First-principles data

Crystal & Space group & Case & Method & Remark & Result \\
\hline
BaBi3 & Pm-3m & - & PET-OMAD-S (machine-learned potential) & - & volume 32.4 Å³ per atom \\
TaCo2Ni & P4/mmm & neutral Ta-on-Ni antisite, 32-atom cell, from the pure elements & GGA-PBEsol & - & formation energy 1.62 eV \\
orthorhombic NbWSSe$_{3}$ & No. 31 & - & DFT-LDA & - & density of states within about 0.4 eV of the Fermi level 0.453 states/eV per atom \\
orthorhombic BaGa$_{2}$Al$_{4}$ & No. 65 & (110) surface, 8.6 Å thick layer & r2SCAN+D3(BJ) & doubtful & density of states within about 0.2 eV of the Fermi level 0.344 states/eV per atom \\
YTi$_{2}$Ir$_{2}$ & - & film, in (100) orientation,, ca. 8 Å thick, in the ordered crystal's own setting & HSE & - & work function 3.62 eV \\
tetragonal HfTiCu & No. 123 & (110) surface, 8.6 Å thick layer & r²SCAN & - & work function 4.03 eV \\
tetragonal SrAuZn$_{3}$ & No. 107 & - & r2SCAN+SOC & - & density of states within about 0.2 eV of the Fermi level 0.481 states/eV per atom \\
tetragonal Ti$_{2}$CuH$_{2}$ & No. 139 & - & r²SCAN & - & density of states within about 0.4 eV of the Fermi level 0.652 states/eV per atom \\